## α-cristobalite SiO₂(101) slab bearing 4.9 single silanols (≡Si-OH) per square nanometer of surface, band of the bend of CH bonded to two C and Hf (mixed with the C-C stretch of CH bonded to two C and Hf; the 4th highest in wavenumber of 6 such; 4 modes per cell) at the reacting site after the step O-H* + HfCp2Me2 → O-Hf(C5H5)2Me* + CH4, lateral cell size 1.6 nm²
PBEsol results
remark: not checked against measurements; the product may have lower forms
IIR per cell (E ⊥ surface): 130 km/mol

## wurtzite aluminum nitride, nearest-neighbor Zr_Al–V_Al pair, charge -1, spin 1/2, about C1 symmetry, nucleus: Al with 4 N at 1.87 to 1.89 Å, 1.87 Å from the atom with the most spin
HSE06 results
integrated spin magnetization in the atom's Voronoi volume: 0.002 electrons
s-orbital spin population in the atom's PAW sphere: -0.003 electrons
spin-up minus spin-down p occupation in the atom's PAW sphere: -0.005 electrons
integrated d spin density inside the atomic PAW sphere: 0.005 electrons

## ScF₃(100) at its fivefold site, ligand transfer F* + AlCl2(CH3) → Cl* + AlFCl(CH3), which hands Cl to a top Sc atom (originally bonded to 5 F), lateral cell area of 1.62 nm²
HSE06-D3(BJ)//r2SCAN+rVV10 results
remark: r2SCAN+rVV10 missed its lab check on barriers; no saddle was found
activation energy from the adsorbed state: 2.70 eV

## Si2Cl6 adsorbed on hydroxylated monoclinic HfO2(-111), with 2.3 terminal OH, 2.3 bridging OH and 2.3 H2O per nm², coverage 0.76 per nm², intact
r2SCAN+rVV10 results
remark: not checked against measurements; at best metastable, as a reacted form is lower in r2SCAN+rVV10; a bond of the surface opens
E_slab+ads − E_slab − E_ads,free: -1.77 eV